GdZn15GaGe15As24P8 [P1] by r2SCAN (remark: the magnetic order is undecided) => magnetic moment per atom 0.1 μB per atom
Hf3SiB4 [P-6m2, hexagonal] by r2SCAN => theoretical bandgap 0.0 eV
AlGa3Cu4Te8(121) surface [C2, monoclinic] by r2SCAN+rVV10 => specific surface energy 0.6 J m⁻²
copper zinc silicon sulfide [Pmn21, orthorhombic], H_i center by the study of a defect in DD-RSH-CAM (with r2SCAN's lattice and size correction) => EC − ED (DD-RSH-CAM) 1.73 eV, defect acceptor ionization energy EA − EV from DD-RSH-CAM 1.68 eV, depth of the deepest CTL from the closest band edge (DD-RSH-CAM functional) 1.68 eV, E_f(H_i⁺) at the VBM (DD-RSH-CAM, relative to H2 gas) 0.59 eV
CsRaBiTeO6 [R-3m] by PBEsol => static permittivity εs in the screened Coulomb potential of a point charge 37.6
rocksalt europium monoxide(100) surface by r2SCAN => r2SCAN molecular adsorption energy of NH3 -0.61 eV
MgNb7V7AsO32 [P1] by r2SCAN+U => incompressibility 219 GPa
Al3Zn3Sr4Si17(01-12) surface [R3c, rhombohedral] by r2SCAN => specific surface energy 0.9 J m⁻²
palladium disulfide [Pbca, orthorhombic], H_i center by the study of a defect in HSE06 (with r2SCAN+rVV10's lattice and size correction) => EC − ED (HSE06) 0.46 eV, HSE06 defect acceptor level above the VBM 0.73 eV, HSE06 energy separation between the deepest defect level and the nearest band edge 0.46 eV, E_f(H_i⁺, EF = E_VBM) from HSE06 referenced to H2(g) 0.97 eV
bcc niobium, no spin by r2SCAN => ρ_calc 8.57 g/cm³, cohesive energy per atom 6.43 eV per atom, total density of states (TDOS) at EF 1.418 per eV per atom; vs measured: Nb (Im-3m): cohesive energy = 175 kcal/mol (298 K); Nb (bcc, Im-3m): density = 8.6 g/cm³ (293 K)
Al2Zn3MgAgLiO8 [P2, monoclinic] by r2SCAN => formation energy -2.2 eV per atom
MoNaN2 [P63/mmc, hexagonal] by r2SCAN => modulus of rigidity 72 GPa, Young's modulus 188 GPa